DFT results

Compound, Symmetry, System, experiment, Method, Result
alpha-O2Pb, Pbcn, -, "formation enthalpy -265.8 kJ/mol (α, 298 K)", DFT (PBEsol), heat of formation -0.9 eV per atom
TaCr2, Fd-3m, "Mo substituting for Ta, 1 in 8", -, hybrid DFT (HSE06), DOS near EF (about ±0.4 eV) 0.680 states/eV per atom